At the r²SCAN level, Fe2TeSeS2 (Pm) (at 8 GPa) shows a mean density of states in a window of roughly ±0.2 eV centred on E_F of 0.085 states/eV per atom.